Computed values

| Formula | Symmetry | Theory | Mean atomic volume [A^3/atom] |
|---|---|---|---|
| CdZnTe2 | P3m1 | MACE-MPA-0 (machine-learned potential) | 33.2 |